{"formula": "Sc₄Nb₂Sn₃N₃", "sg": "C2/c, monoclinic", "xc": "r2SCAN", "total DOS at the Fermi energy calculated with SOC [per eV per atom]": 0.37}
{"formula": "Ir₄Ag₂B₃", "sg": "Amm2, orthorhombic", "xc": "r2SCAN", "total DOS at the Fermi energy calculated with SOC [per eV per atom]": 0.31}
{"formula": "PdAu2Ga3", "sg": "Pmc21", "xc": "r2SCAN", "total DOS at the Fermi energy calculated with SOC [per eV per atom]": 0.21}
{"formula": "Ag2Sn3Se6", "sg": "C2/m", "xc": "r2SCAN", "total DOS at the Fermi energy calculated with SOC [per eV per atom]": 0.26}
{"formula": "AgIrO₄", "sg": "P1̄, triclinic", "xc": "r2SCAN", "total DOS at the Fermi energy calculated with SOC [per eV per atom]": 0.32}
{"formula": "Hf₂Hg", "sg": "I4/mmm, tetragonal", "xc": "r2SCAN", "total DOS at the Fermi energy calculated with SOC [per eV per atom]": 0.68}
{"formula": "NiCo₂PdTe₆", "sg": "R3, rhombohedral", "xc": "r2SCAN", "total DOS at the Fermi energy calculated with SOC [per eV per atom]": 0.50}
{"formula": "La8SnBi4Te3", "sg": "R-3m", "xc": "r2SCAN+rVV10", "total DOS at the Fermi energy calculated with SOC [per eV per atom]": 0.35}
{"formula": "La2PdPt6B", "sg": "R-3m", "xc": "r2SCAN", "total DOS at the Fermi energy calculated with SOC [per eV per atom]": 0.67}
{"formula": "Pt₆AuIn", "sg": "P4/mmm, tetragonal", "xc": "r2SCAN", "total DOS at the Fermi energy calculated with SOC [per eV per atom]": 0.84}
{"formula": "Sr₂Ta₂O₅N", "sg": "P4/mmm, tetragonal", "xc": "r2SCAN", "total DOS at the Fermi energy calculated with SOC [per eV per atom]": 0.18}
{"formula": "TaCo₂Rh", "sg": "P4/mmm, tetragonal", "xc": "r2SCAN", "total DOS at the Fermi energy calculated with SOC [per eV per atom]": 0.68, "cohesive energy including spin-orbit coupling [eV/atom]": 5.77}